Task: estimate the r2SCAN+rVV10 with HSE06 band edges result for the AuZn(100) (Pm3̄m)/Ca₄Sb₂O(001) (I4/mmm) interface (remark: this method failed a lab check: a barrier's change between two metals on one substrate).
Answer: electron Schottky barrier 0.663 eV and hole Schottky barrier 0.701 eV